DFT-HSE06 gives the (Zr(Si) + F(i)) complex in quartz (SiO2) (P3221) (ground-state structure at each charge state q) (remark: not checked against measurements) a lowest of the three principal elastic dipole components, charge -1, Fermi level pinned to the VBM (positive = lattice dilation) of 4.3 eV, a median eigenvalue of Pij for q = -1 and EF = Ev (positive = lattice expansion) of 7.4 eV and a most positive principal value of the elastic dipole tensor for charge state -1, Fermi level pinned at the VBM (positive for an expansive defect) of 17.3 eV.
DD-r2SCAN predicts that the (In(Hf) + Nb(Hf)) complex in monoclinic HfO2 (P21/c) (ground-state structure at each charge state q) (remark: the supercell may bias an open shell's anisotropy; not checked against measurements) has a lowest of the three principal elastic dipole components, charge +1, Fermi level pinned to the VBM (positive = lattice dilation) of -5.6 eV, a median eigenvalue of Pij for q = +1 and EF = Ev (positive = lattice expansion) of 1.3 eV and a most positive principal value of the elastic dipole tensor for charge state +1, Fermi level pinned at the VBM (positive for an expansive defect) of 2.5 eV.